Calculated properties

We ran PW91 on ScGa2AlO6 in R3 and found that its formation energy is -2.6 eV per atom. We ran GGA-PBEsol on Ba2SnPbO6 in Fm-3m and found that its formation energy is -2.0 eV per atom. We ran r2SCAN meta-GGA on Sn2Si4C5Ge in Cm, monoclinic and found that its formation energy is 0.4 eV per atom. When RuNi2Al3 in Cmmm, orthorhombic is calculated with r2SCAN meta-GGA, the formation energy is -0.7 eV per atom. When ordered In0.5Al1.5NP in Pm, monoclinic is calculated with PET-MAD-S 1.6 (machine-learned potential), the formation energy is -0.7 eV per atom. We ran GGA-PBE on NbMn in R-3m, rhombohedral and found that its formation energy is 0.3 eV per atom. When InGaAl3As5 in Imm2 is calculated with PBE+D3(BJ) (remark: doubtful: it includes the strain energy of another functional's geometry), the formation energy is -0.3 eV per atom. When ordered KPbP0.5Sb0.5 in P3m1, trigonal is calculated with MACE-MPA-0 (machine-learned potential), the formation energy is -0.3 eV per atom.